Simulation summary

ωB97M-V with measured sublimation enthalpies predicts that the reaction Ru(Me-amd)2(CO)2(g) + 1/2 O2(g) → Ru(s) + 2 CH3NC(CH3)NCH2(g) + 2 CO(g) + H2O(g) (Me-amd: N,N'-dimethylacetamidinate) (remark: this method missed its lab check) has a reaction enthalpy at 298 K of 0.62 eV. ωB97M(2) with measured sublimation enthalpies predicts that the reaction Ir(CH2CHCH2)3(g) → Ir(s) + 2 CH2CCH2(g) + 3/2 C2H2(g) + 2 H2(g) (remark: the same calculation in ωB97M-V missed its lab check) has a reaction enthalpy at 298 K of 5.88 eV.